First-principles data

Compound & Symmetry & Case & Functional & Ionization potential (IP) [eV] \\
\hline
orthorhombic LiGe$_{2}$N$_{3}$ & Cmc2$_{1}$ & (110) facet & r²SCAN+rVV10 & 5.91 \\